First-principles data

Within MACE-MPA-0 (machine-learned potential), tetragonal Cu3ZnGa2 (space group P4/mmm) is found to have an elastic constant C11 of 85.00 GPa, an elastic constant C12 of 102.9 GPa, an elastic constant C13 of 92.71 GPa, an elastic constant C33 of 132.8 GPa and an elastic constant C44 of 42.61 GPa.
tetragonal Ca2SiTe4 (space group I-42m) was studied in PET-MAD-S 1.6 (machine-learned potential) (remark: doubtful: the cell is unstable against strain in DFT), where its elastic constant C11 equals 27.33 GPa, its elastic constant C12 equals 11.11 GPa, its elastic constant C13 equals 10.18 GPa, its elastic constant C33 equals 12.22 GPa and its elastic constant C44 equals -0.01 GPa.
tetragonal ZrSn2CuN (space group P4/mmm) was studied in HSE06, where its elastic constant C11 equals 104.5 GPa, its elastic constant C12 equals 64.87 GPa, its elastic constant C13 equals 56.25 GPa, its elastic constant C33 equals 320.3 GPa and its elastic constant C44 equals -18.93 GPa.
Within PBEsol, hexagonal Ba3MgO4 (space group P6_3/mmc) (remark: doubtful: the cell is unstable against strain in DFT) is found to have an elastic constant C11 of 50.08 GPa, an elastic constant C12 of 147.3 GPa, an elastic constant C13 of 39.35 GPa, an elastic constant C33 of 186.7 GPa and an elastic constant C44 of 25.63 GPa.
tetragonal NaAlS2 (space group I-4m2) was studied in PET-MAD-S 1.6 (machine-learned potential), where its elastic constant C11 equals 130.1 GPa, its elastic constant C12 equals 0.21 GPa, its elastic constant C13 equals 17.43 GPa, its elastic constant C33 equals 94.73 GPa and its elastic constant C44 equals -0.44 GPa.
tetragonal Na2ZnO2 (space group I4/mmm) was studied in PET-OMat-S (machine-learned potential), where its elastic constant C11 equals 61.11 GPa, its elastic constant C12 equals 24.52 GPa, its elastic constant C13 equals 22.29 GPa, its elastic constant C33 equals 145.3 GPa and its elastic constant C44 equals -29.88 GPa.
Within SevenNet-l3i5+D3(BJ) (machine-learned potential), hexagonal NaAcSbH (space group P-6m2) is found to have an elastic constant C11 of 85.83 GPa, an elastic constant C12 of 46.99 GPa, an elastic constant C13 of 36.16 GPa, an elastic constant C33 of 102.1 GPa and an elastic constant C44 of 28.84 GPa.
Within PBEsol, tetragonal PdNiIn (space group P4/nmm) (remark: doubtful: the cell is unstable against strain in DFT) is found to have an elastic constant C11 of 165.3 GPa, an elastic constant C12 of 122.1 GPa, an elastic constant C13 of 113.8 GPa, an elastic constant C33 of 222.3 GPa and an elastic constant C44 of -38.58 GPa.
tetragonal LaTaO4 (lanthanum tantalate) (space group I4_1/a) was studied in r2SCAN, where its elastic constant C11 equals 193.1 GPa, its elastic constant C12 equals 128.2 GPa, its elastic constant C13 equals 71.17 GPa, its elastic constant C33 equals 166.2 GPa and its elastic constant C44 equals 33.98 GPa.
tetragonal NaCu2VSe4 (space group P-42m) was studied in PBEsol, where its elastic constant C11 equals 59.18 GPa, its elastic constant C12 equals 12.51 GPa, its elastic constant C13 equals 6.85 GPa, its elastic constant C33 equals 31.55 GPa and its elastic constant C44 equals -0.51 GPa.
AlPt2Ga (space group I4/mmm) was studied in PET-OMat-S (machine-learned potential), where its elastic constant C11 equals 219.7 GPa, its elastic constant C12 equals 120.8 GPa, its elastic constant C13 equals 171.4 GPa, its elastic constant C33 equals 167.9 GPa and its elastic constant C44 equals 49.65 GPa.
Within MACE-MPA-0 (machine-learned potential), ZnBiO2I (space group I4mm) (remark: doubtful: the cell is unstable against strain in DFT) is found to have an elastic constant C11 of 103.3 GPa, an elastic constant C12 of 46.88 GPa, an elastic constant C13 of -0.37 GPa, an elastic constant C33 of 16.87 GPa and an elastic constant C44 of -20.09 GPa.
cubic La2InGe (space group Fm-3m) was studied in PBEsol (remark: doubtful: the cell is unstable against strain in DFT), where its elastic constant C11 equals 40.87 GPa, its elastic constant C12 equals 66.40 GPa and its elastic constant C44 equals 14.08 GPa.
Within PBEsol, rhombohedral PdGeF6 (space group R-3m) is found to have an elastic constant C11 of 5.44 GPa, an elastic constant C12 of 2.16 GPa, an elastic constant C13 of 10.49 GPa, an elastic constant C33 of 131.6 GPa and an elastic constant C44 of 8.14 GPa.
Within MACE-MPA-0 (machine-learned potential), NiPbO3 (space group R-3) is found to have an elastic constant C11 of 60.95 GPa, an elastic constant C12 of 22.62 GPa, an elastic constant C13 of 13.45 GPa, an elastic constant C33 of 32.49 GPa, an elastic constant C44 of 0.26 GPa and a highest zone-centre vibration of the computed cell of 524.9 cm⁻¹.
cubic TiNbV4 (space group F-43m) was studied in PET-OMat-S (machine-learned potential), where its elastic constant C11 equals 162.4 GPa, its elastic constant C12 equals 143.4 GPa and its elastic constant C44 equals 0.02 GPa.
cubic Ca8N4Se (space group F-43m) was studied in PET-OMat-S (machine-learned potential), where its elastic constant C11 equals 64.00 GPa, its elastic constant C12 equals 41.11 GPa and its elastic constant C44 equals -6.32 GPa.
Within PET-OMat-S (machine-learned potential), Cd2LaS3 (space group P-3m1) (remark: doubtful: it relaxed to a cell whose proportions differ from the given one's by over 8%) is found to have an elastic constant C11 of 54.87 GPa, an elastic constant C12 of 30.81 GPa, an elastic constant C13 of 30.77 GPa, an elastic constant C33 of 56.21 GPa and an elastic constant C44 of -3.46 GPa.
Ba2SrRuSe6 (space group I4/m) was studied in SevenNet-l3i5 (machine-learned potential) (remark: doubtful: the cell is unstable against strain in DFT), where its elastic constant C11 equals 48.13 GPa, its elastic constant C12 equals 54.95 GPa, its elastic constant C13 equals 19.75 GPa, its elastic constant C33 equals 74.95 GPa and its elastic constant C44 equals 8.56 GPa.
Within SevenNet-l3i5 (machine-learned potential), rhombohedral YAl2Ga2N5 (space group R3m) (remark: doubtful: the cell is unstable against strain in DFT) is found to have an elastic constant C11 of 257.2 GPa, an elastic constant C12 of 108.6 GPa, an elastic constant C13 of 87.28 GPa, an elastic constant C33 of 355.9 GPa and an elastic constant C44 of -36.58 GPa.
BaGa2Si2 (space group P-3m1) was studied in PET-OMat-S (machine-learned potential), where its elastic constant C11 equals 75.67 GPa, its elastic constant C12 equals 23.58 GPa, its elastic constant C13 equals 33.42 GPa, its elastic constant C33 equals 68.42 GPa and its elastic constant C44 equals -76.81 GPa.
Within PBEsol, tetragonal ScSbO4 (space group I4_1/a) (remark: doubtful: the cell is unstable against strain in DFT) is found to have an elastic constant C11 of 310.4 GPa, an elastic constant C12 of 169.7 GPa, an elastic constant C13 of 75.30 GPa, an elastic constant C33 of 245.2 GPa and an elastic constant C44 of 2.53 GPa.
rhombohedral CdZn3SiO6 (space group R3m) was studied in PBEsol (remark: doubtful: the cell is unstable against strain in DFT), where its elastic constant C11 equals 31.47 GPa, its elastic constant C12 equals 278.6 GPa, its elastic constant C13 equals 126.4 GPa, its elastic constant C33 equals 302.7 GPa and its elastic constant C44 equals 24.29 GPa.
Within PBEsol, tetragonal InAu2Al (space group P4/mmm) (remark: doubtful: the cell is unstable against strain in DFT) is found to have an elastic constant C11 of 129.0 GPa, an elastic constant C12 of 80.85 GPa, an elastic constant C13 of 103.0 GPa, an elastic constant C33 of 124.0 GPa and an elastic constant C44 of -20.21 GPa.